W2Cr2O9 in P21/c, #14
functional: r2SCAN
largest atom-resolved magnetic moment: 2.26 μ_B
net magnetization: 0.00 T
energy by which FM order is favored over the best competing order: -43.8 meV per magnetic atom